{"compound": "methyl-terminated OSG (SiCOH) with Me/Si ≈ 0.67 (Si27C18O45H54 cell)", "system": "reaction Si-O + HCl → Si-Cl + H-O of one molecule with one Si-O bond, one 1.62 Å bond taken as typical, in a 139° Si–O–Si linkage with 4 O on the attacked Si and 2 Si on the leaving-group O, on reaching the transition state", "method": "r²SCAN+rVV10", "remark": "the glass is a bond-switching model", "distance from the attacked Si to the leaving O [Å]": 1.82, "distance from the attacked Si to the molecule's Cl [Å]": 2.52, "distance from the molecule's Cl to the transferred H [Å]": 1.85, "distance from the leaving O to the transferred H [Å]": 1.02}
{"compound": "SiO2 glass", "system": "reaction Si-O + CH3OH → Si-OCH3 + H-O of one molecule with one Si-O bond, single typical site, bond length 1.61 Å, target Si coordination: 4 O, leaving O coordination: 2 Si, bond angle at O: 158°, molecule alongside but not yet reacted", "method": "r²SCAN+rVV10", "remark": "a learned potential made the glass", "distance from the attacked Si to the leaving O [Å]": 1.60, "distance from the attacked Si to the molecule's O [Å]": 4.20, "distance from the molecule's O to the transferred H [Å]": 0.97, "distance from the leaving O to the transferred H [Å]": 4.54}